Within PET-OMat-S (machine-learned potential), Nb$_2$FeNiS$_2$ (Pm) (remark: doubtful: it relaxed to a cell whose proportions differ from the given one's by over 8%) is found to have a bulk modulus of 128 GPa.